According to DFT (r2SCAN), the 12 O atoms (those within 4 Å of the defect) at an O vacancy holding one H (charge +1; as H on metal; the missing O was bonded to 3 In and 1 Zn; nearest metals Zn at 2.1 Å, In at 2.1 Å, In at 2.6 Å, In at 2.8 Å and Ga at 3.0 Å) in InGaZnO4 in the amorphous phase (remark: not checked against measurements; a learned potential made the glass; the structure isn't a minimum in HSE06; without the cell's charged background, about 0.2 eV higher per unit of positive charge) has a mean O 1s binding energy shift in the initial-state approximation, relative to the same atoms without the defect of 0.11 eV.